Formula; Space group; System; Method; Remark; Formation enthalpy [eV]
Au9Ag2Sn; No. 123; neutral C interstitial, 24-atom cell, from the pure elements; MACE-MPA-0 (machine-learned potential); -; 3.98
Ca2Pd3Ag; No. 194; neutral vacant Ag site, 36-atom cell, from the pure elements; SOGGA11; doubtful: it includes the strain energy of another functional's geometry; 0.84
Na2PbGeSe4; No. 8; neutral vacant Na site, 32-atom cell, from the pure elements; HSE06; doubtful: it includes the strain energy of another functional's geometry; 2.96
CaYRhPd; No. 216; neutral antisite Pd on the Ca sublattice, 32-atom cell, from the pure elements; HSE06; doubtful: it includes the strain energy of another functional's geometry; 0.36
NbPd14Zn; No. 123; neutral vacant Pd site (site 4 of 5), 32-atom cell, from the pure elements; PET-OMAD-S (machine-learned potential); -; 1.43
NbWS3Se; -; neutral S-on-Se antisite in a sheet, 36-atom cell, from the pure elements; r2SCAN; -; -0.41
Sr4Zn3Si; No. 25; neutral H interstitial, 32-atom cell, from the pure elements; r²SCAN+rVV10; doubtful: it includes the strain energy of another functional's geometry; -0.69
Zn7S5SeTe; No. 160; neutral antisite Se on the S sublattice (site 1 of 5), 42-atom cell, from the pure elements; r2SCAN; -; 0.26
Zr8Ge2C3N3; No. 164; neutral antisite C on the N sublattice (site 1 of 2), 48-atom cell, from the pure elements; PBEsol; -; 1.67
indium arsenide; No. 136; neutral H interstitial, 32-atom cell, In-rich; r²SCAN+D3(BJ); doubtful; 1.19
AsOF; No. 4; neutral H interstitial, 36-atom cell, from the pure elements; rVV10; -; 1.03
Ca2AgCu3Sn4; P-4m2; neutral Cu-on-Sn antisite (site 1 of 3), 30-atom cell, from the pure elements; PET-OMAD-S (machine-learned potential); -; 0.73
TiPtS3Se; No. 8; neutral vacant Pt site, 36-atom cell, from the pure elements; r²SCAN+rVV10; doubtful: it includes the strain energy of another functional's geometry; 3.10
TaW2Mo3C3; Cm; neutral Mo vacancy (site 2 of 3), 27-atom cell, from the pure elements; PBEsol; -; 2.88
PtPd3In4; R-3m; neutral Pd-on-In antisite (next to 7 Pd and 1 Pt), 32-atom cell, from the pure elements; r2SCAN; doubtful; 0.24
MnRh6Pt; No. 47; neutral antisite Pt on the Rh sublattice (site 2 of 3), 32-atom cell, from the pure elements; r2SCAN; -; -0.22
NbW3; P42/mmc; neutral Nb vacancy, 32-atom cell, Nb-rich; r2SCAN; -; 3.15
K2LiSb; No. 63; neutral vacant Li site, 32-atom cell, from the pure elements; r²SCAN+rVV10; doubtful: it includes the strain energy of another functional's geometry; 1.60
VNi2Al3; No. 123; neutral vacant Al site (14-fold site), 24-atom cell, from the pure elements; LDA; doubtful: it includes the strain energy of another functional's geometry; 3.25
ordered Sn0.25Ge0.75O2; No. 12; neutral interstitial O, 36-atom cell, from the pure elements; SevenNet-0 (machine-learned potential); -; 2.80
UCo2Si2; No. 69; neutral antisite Co on the Si sublattice, 30-atom cell, from the pure elements; PBEsol; -; 1.30
ThFe2Ge2; I4/mmm; neutral Fe-on-Ge antisite, 25-atom cell, from the pure elements; AM05; doubtful: it includes the strain energy of another functional's geometry; 1.85
ordered PbSe0.5Te0.5; No. 25; neutral vacant Te site, 32-atom cell, from the pure elements; MACE-MPA-0 (machine-learned potential); -; 1.61
ordered CdS0.875Se0.125; No. 25; neutral vacant S site (site 2 of 5), 32-atom cell, from the pure elements; WC; doubtful: it includes the strain energy of another functional's geometry; 3.02
Ti4VPd3; P4/mmm; neutral Pd vacancy (site 2 of 2), 32-atom cell, from the pure elements; PBEsol; -; 2.60
MgTiPd; P4/nmm; neutral Mg vacancy, 54-atom cell, from the pure elements; MS0; doubtful: it includes the strain energy of another functional's geometry; 1.60
Yb2Sn; P63/mmc; neutral Xe interstitial, 36-atom cell, Sn-rich; SevenNet-l3i5 (machine-learned potential); -; 2.91
In4Ga3As7; P1; neutral In vacancy (site 3 of 4), 28-atom cell, from the pure elements; r2SCAN; -; 3.64
Sr2PtPd3; No. 166; neutral H interstitial, 24-atom cell, from the pure elements; OFR2; doubtful: it includes the strain energy of another functional's geometry; -0.05
pašavaite (Pd3Pb2Te2); -; neutral vacant Pd site (10-fold site), 28-atom cell, from the pure elements; SevenNet-l3i5 (machine-learned potential); -; 0.65
Zr2AlC; No. 166; neutral vacant Al site, 28-atom cell, from the pure elements; PBEsol; -; 2.05
ZrAg2In; No. 225; neutral vacant Zr site, 32-atom cell, from the pure elements; r²SCAN+SOC; doubtful; 0.37